| Formula | System | Method | Remark | a-axis soft-mode frequency [cm-1] | Soft-mode frequency ω_s in the b direction [cm-1] | Soft TO mode frequency for E ∥ c [cm-1] | Soft-mode share of the a-axis lattice permittivity | Relative contribution of the soft mode to the lattice dielectric constant along b | Fraction of the c-axis ionic permittivity due to the soft mode |
|---|---|---|---|---|---|---|---|---|---|
| rutile TiO2 with 1 Ba for Ti and 2 F for O in 8 formula units | lowest arrangement found, stress-free, space group Imm2, the ideal rutile cell's axes a ≤ b | DFT-PBEsol | the same calculation in r2SCAN+rVV10 missed its lab check; the rutile cell is partly reconstructed; undoped rutile TiO2 comes out much too soft | 203 | 203 | 106 | 0.32 | 0.32 | 0.12 |